Calculated properties

a-InGaZnO4 cooled at a rate of 3 × 10¹² K/s, Zn atom (neighbours O at 1.96, 2.01, 2.07, 2.15 and 2.16 Å; nearest metal Ga at 2.71 Å; 2.9 Å from the defect) at interstitial H (charge +1; as a hydroxyl; nearest metals In at 2.6 Å, Zn at 2.6 Å, In at 2.6 Å, Ga at 2.7 Å and Zn at 2.9 Å) by LAK on r2SCAN geometries (remark: such values missed their lab check; a learned potential made the glass; includes a lasting rearrangement of the glass) => ⁶⁷Zn quadrupolar coupling constant C_Q 28.4 MHz, EFG asymmetry parameter η 0.26